* Mg5Hg3 (space group P6_3/mcm): r2SCAN width of the hyperbolic region 0.00 eV, avg. Im ε_inter for λ from 800 to 2500 nm 74
* La4CoIn3 (space group P4/mmm): r2SCAN ε2^inter(0.5 eV) 53, ε2^inter(0.75 eV) 43, ε2^inter(1 eV) 29, ε2^inter(1.25 eV) 27, ε2^inter(1.5 eV) 27, ε2^inter(2 eV) 26
* PdAu2Ga3 (space group Pmc2_1): r2SCAN L* 86, CIE 1976 a* coordinate -1, b* 0.00, C* 1
* ScMg14In (space group P4/mmm): r2SCAN unscreened intraband plasma energy 5.37 eV, minimum unscreened ħω_p over polarizations 5.18 eV, lowest plasmon energy ħω_pl 11.09 eV, localised surface plasmon Q factor (−ε1/ε2) for 633 nm light 2.1, solar absorptance of an opaque sample 14 %, visible light transmittance of a 10 nm film 23 %
* Pd4Cu5Ge (space group P-1): r2SCAN modulus of rigidity 54.3 GPa, elastic modulus (E) 147 GPa, Poisson's coefficient ν 0.36, density 10.3 g/cc, inverse volume compressibility 169 GPa, universal anisotropy index A^U 1.5
* ScHf5 (space group P-62m): r2SCAN ε2^inter(0.5 eV) 30, ε2^inter(0.75 eV) 36, ε2^inter(1 eV) 43, ε2^inter(1.25 eV) 30, ε2^inter(1.5 eV) 23, ε2^inter(2 eV) 22
* Fe4Ni5Zn (space group Pmmm): r2SCAN 3d-projected local density of states at the Fermi level per eV per iron atom 0.53, 3d-projected local density of states at the Fermi level per eV per nickel atom 0.38, 3d-projected local density of states at the Fermi level per eV per zinc atom 0.015
* CsP2IO8 (space group C2/m): r2SCAN NN P–O separation 1.48 angstrom, NN I–O separation 2.06 angstrom, NN Cs–O separation 3.15 angstrom